Simulation summary

Formula  Case  Functional  Remark  C 1s core-level binding energy (CLBE, from the surface's pre-adsorption vacuum level, aligned to one measured peak) [eV]
clean α-Al₂O₃(0001)  C atom (bonded to 3 H and O) of intact adsorbed MeOH, surface coverage 0.73 nm⁻²  HSE06 ΔSCF on r2SCAN+rVV10 geometries  -  292.82
hydroxylated m-HfO₂(1̄11) slab with 2.3 singly coordinated and 2.3 bridge-bonded OH groups per nm² of surface  C atom (in CH3; bonded to 3 H, and to O of the surface) of reacted CH2 (turned into CH3 (with H from the slab, on O)), surface coverage 0.76 nm⁻²  r2SCAN ΔSCF on r2SCAN+rVV10 geometries  its lab check passed, but had no case like this; other products may be lower  290.96